DFT results

KCuSiTe3 (No. 198) / r2SCAN+rVV10 / formation energy per atom: -0.3 eV atom⁻¹
Ra3TeO6 (No. 14) / DFT (r2SCAN) / formation energy per atom: -2.4 eV atom⁻¹
Ca3La2C10 (No. 71) / DFT (r2SCAN) / formation energy per atom: -0.2 eV atom⁻¹
Mo3Tc2Si3 (No. 193) / DFT (r2SCAN) / formation energy per atom: -0.4 eV atom⁻¹
LaAg6Zn2In4 (No. 72) / DFT (r2SCAN) / formation energy per atom: -0.2 eV atom⁻¹
VB2AsO8 (No. 81) / DFT (r2SCAN) / formation energy per atom: -2.1 eV atom⁻¹
calcite-type InBO3 / DFT (r2SCAN) / formation energy per atom: -2.3 eV atom⁻¹
RuPtAl2 (No. 4) / DFT (r2SCAN) / formation energy per atom: -0.8 eV atom⁻¹